cubic perovskite potassium tantalate / Meep, on r2SCAN with the gap of HSE06 / wire-grid extinction ratio at 193 nm 45.5 dB / wire-grid transmittance at 193 nm 28 %
CaDyTiNbO4N2 (Pc) / Meep, on r2SCAN with the gap of HSE06 / wire-grid extinction ratio at 193 nm 50.9 dB / wire-grid transmittance at 193 nm 28 %
Ca3Ag4I10 (P-1), gap: HSE06, wavelength: 193, period: 100, width: 30, height: 150 / Meep, on r2SCAN with the gap of HSE06 / wire-grid extinction ratio at 193 nm 37.3 dB / wire-grid transmittance at 193 nm 28 %
ordered In0.75Ga0.25N (Pmn21) / Meep, on r2SCAN with the gap of HSE06 / wire-grid extinction ratio at 193 nm 42.3 dB / wire-grid transmittance at 193 nm 26 %